DFT results

compound  space group  case  method  remark  result
Zn2Si2AsP3  C2  -  r2SCAN meta-GGA  -  vibrational free energy (50 K) 50 meV/atom; vibrational free energy (100 K) 48 meV/atom; vibrational free energy (200 K) 35 meV/atom; vibrational free energy (298 K) 14 meV/atom; vibrational free energy (600 K) -89 meV/atom; vibrational free energy (1000 K) -285 meV/atom
normal spinel magnesium aluminate  -  at 300 K  r2SCAN meta-GGA  -  frequency below which heat is carried (50%) 129 cm-1; frequency below which heat is carried (90%) 369 cm-1
aluminum thiophosphate  P222  -  r2SCAN+rVV10  -  energy of formation -0.67 eV per atom
rubidium hexafluorotitanate  P6_3mc  p-type conduction  r2SCAN + spin-orbit coupling  The holes are so heavy that they may hop rather than move in bands, which the calculation assumes  Seebeck coefficient at 600 K (doping 1e+18 per cm³) 914 μV/K; Seebeck coefficient at 600 K (doping 1e+19 per cm³) 716 μV/K; Seebeck coefficient at 600 K (doping 1e+20 per cm³) 517 μV/K; Seebeck coefficient at 600 K (doping 1e+21 per cm³) 318 μV/K
Mn3PS8  R-3m  at 600 K  r2SCAN+rVV10  -  median free path (heat carriers) 37 nm; median speed (heat carriers) 3.6 km/s; median lifetime (heat carriers) 8.7 ps
L10 CuAu  -  -  r2SCAN meta-GGA  has imaginary modes; without LO-TO splitting  top optical phonon 193 cm⁻¹
Ca2CuF6  Cmce  -  r2SCAN meta-GGA  -  net moment 0.11 μB per atom
pyrochlore yttrium dititanate  -  O 1s XPS peak  HSE06 hybrid DFT  -  binding energy from the valence band top 526.33 eV